Calculated properties

When NaRhS₂ [R3̄m] is calculated with LDA (remark: without LO-TO splitting), the highest optical phonon frequency at Γ is 332 cm^-1.

We ran PBEsol on ZrMnCoGe [F4̄3m] (ε_biax = +1.5% in the (001) plane) (remark: without LO-TO splitting) and found that its highest optical phonon frequency at Γ is 248 cm^-1.

We ran Stillinger-Weber (force field) on Cd₂Hg₂ZnS₅ [R3m] (remark: without LO-TO splitting) and found that its highest optical phonon frequency at Γ is 441 cm^-1.

We ran r²SCAN on LuYTl₂Te₃S [Pm] (in the unit cell of LaYTl₂Te₃S) (remark: without LO-TO splitting) and found that its highest optical phonon frequency at Γ is 223 cm^-1.

We ran PET-OMat-S (machine-learned potential) on BeAg2TiS4 [I-42m] (-3% uniaxial strain along [100], other dimensions held) (remark: without LO-TO splitting) and found that its highest optical phonon frequency at Γ is 492 cm^-1.

When Sr₃Ga₂SnGe [Imm2] is calculated with r²SCAN (remark: without LO-TO splitting), the highest optical phonon frequency at Γ is 252 cm^-1.

We ran EAM (force field) on TiMo₂ [Fd3̄m] (remark: without LO-TO splitting) and found that its highest optical phonon frequency at Γ is 322 cm^-1.

When silver arsenide (Ag₃As) [Pmmn] is calculated with HSE12 (remark: without LO-TO splitting), the highest optical phonon frequency at Γ is 146 cm^-1.